{"formula": "As1 Ge1 Ni2 Y1", "sg": "I4mm, #107", "xc": "HSE06", "theoretical bandgap energy [eV]": 0.00}
{"formula": "ordered Cd0.2Zn0.8Se", "sg": "I-4m2, #119", "xc": "PBEsol", "cell volume per atom [Å³/atom]": 23.4}
{"formula": "Nb1 P2 Sb2 Ti3", "sg": "P3m1, #156", "xc": "r2SCAN", "cell volume per atom [Å³/atom]": 18.2}
{"formula": "Pt5 Ta1", "sg": "C2/m, #12", "xc": "optB86b-vdW", "mean density of states in a window of roughly ±0.2 eV centred on EF [states/eV per atom]": 0.672}
{"formula": "Se2 Tl1 Y1", "sg": "P63/mmc, #194", "case": "(0001)-plane biaxial strain: +1%", "xc": "PET-OMat-S (machine-learned potential)", "cell volume per atom [Å³/atom]": 29.9}
{"formula": "EuCo2P2", "sg": "I4/mmm", "xc": "LDA (VWN)", "mean density of states in a window of roughly ±0.2 eV centred on EF [states/eV per atom]": 1.109, "spin polarization ratio near the Fermi energy [%]": 57.57, "maximum spin magnetic moment on a single atom [μB]": 6.510}
{"formula": "As1 H1 K1 Na1", "sg": "P3m1, #156", "xc": "RPA@r²SCAN", "heat of formation [eV atom⁻¹]": -0.42}
{"formula": "As1 I5 Sn4", "sg": "C2/m, #12", "xc": "r2SCAN", "electron band mass [m_e]": 0.17}
{"formula": "niobium pentoxide", "sg": "C2/m, #12", "case": "ε = +3% along [001], all other strain components zero", "xc": "r2SCAN", "theoretical min. direct gap [eV]": 3.175, "experiment": "unstrained Nb2O5 (orthorhombic, Pbam): band gap 3.5 eV"}
{"formula": "Ba3 S2 Se1", "sg": "P-3m1, #164", "xc": "LDA", "cell volume per atom [Å³/atom]": 32.1}
{"formula": "Li1 Se3 Ta1", "sg": "R3c, #161", "xc": "PBEsol", "remark": "doubtful: the cells may differ in a second way, such as a distortion that only some of them made, so their differences needn't come from the stated change", "static k value": 63.0}
{"formula": "MgS", "sg": "P42/mnm", "xc": "r2SCAN", "length of lattice vector a [angstrom]": 6.809, "c [angstrom]": 4.059, "mass density [g/cm3]": 1.989, "mean nearest-neighbour distance [angstrom]": 2.427, "smallest separation between any magnesium atom and another atom [angstrom]": 2.427, "experiment": "MgS (Fm-3m): density 2.66 g/cm³ (calculated from X-ray cell)"}